Computed values

[r2SCAN meta-GGA] Si2CN4 (silicon carbodiimide nitride) [#41], Ta substituting for C (TaC) (remark: the spin is unsure): Ta local moment for q = +2 (PAW sphere) = -0.15 μB, Ta local moment for q = 0 (PAW sphere) = 0.06 μB, Ta local moment for q = -2 (PAW sphere) = 0.04 μB